Simulation summary

r2SCAN+rVV10 predicts that an unsupported (111) nanosheet comprising 2 cationic layers of orthorhombic Pbcn-Hf0.5Zr0.5O2 (indexed on a 4.9 × 5.7 × 5.2 Å cell, Hf and Zr in alternate planes, bare) (remark: not checked against measurements; it may have no barrier to the lower form; only metastable) has a ⟨q_Bader⟩ of cations in cation layer 1 (numbered from the higher-E_vac side) of 2.62 e and a ⟨q_Bader⟩ of cations in cation layer 2 (numbered from the higher-E_vac side) of 2.62 e.